In3AlAs4 (Cm), -1.5% biaxial strain in the (001) plane by mBJ -> theoretical minimum vertical band gap 1.087 eV
Pd (Fm-3m), at 7.5 GPa by RPBE+SOC -> mean density of states in a window of roughly ±0.2 eV centred on EF 1.965 states/eV per atom, average electron speed at the Fermi level 3.009 10⁵ m/s